Simulation summary

Compound & Case & Theory & Remark & Stable charge state q at E_F = E_V (amorphous Si3N4) [e] & Stable charge state at the CBM of amorphous Si3N4 [e] \\
\hline
vacant N site near the boundary between non-crystalline Al2O3 and non-crystalline Si3N4 & site in the amorphous Si3N4 film, 1.2 Å off interface 2, CN = 3 (Si) & r²SCAN & one site in one model; shallow levels aren't counted; the defect moves or rebonds away from this site & 1 & -1 \\
interstitial-type B defect near the boundary of a SiO2 layer on Si3N4 & 1.1 Å into the amorphous Si3N4 from interface 2, bonded to 1 N + 2 O at charge +3, bonded to 1 N + 1 O + 1 Si at charge -1 & TASK & one site in one model; shallow levels aren't counted; includes a wider rearrangement of the stack; its rebonding leaves an atom further out short of a bond & 3 & -1 \\